Computed values

## Nb4Ta3Mo2 [No. 164]
r2SCAN meta-GGA results
density of states within about 0.2 eV of the Fermi level: 0.993 states/eV per atom

## VWRhPt [Pmmm]
HSE12 results
density of states within about 0.2 eV of the Fermi level: 0.338 states/eV per atom
mean Fermi velocity: 8.227 10⁵ m/s

## Ca6Si2SO [No. 12]
PBEsol+D3(BJ) results
remark: doubtful: the cell and its end members may not have kept one structure
energy of mixing from Ca3SiO and Ca3SiS in the Imma structure: 33.18 meV/atom

## SrAg5 [F-43m]
WC results
density of states within about 0.2 eV of the Fermi level: 0.476 states/eV per atom